Calculated properties

RPA@PBEsol//r²SCAN+rVV10 run on Hf(NMe2)4 adsorbed on hydroxylated monoclinic HfO2(-111), with 2.3 terminal OH and 2.3 bridging OH per nm², coverage 0.76 per nm², intact (remark: not checked against measurements; at best metastable, as a reacted form is lower in r2SCAN+rVV10) finished: adsorbate binding energy E_b (more negative = stronger binding) = -2.73 eV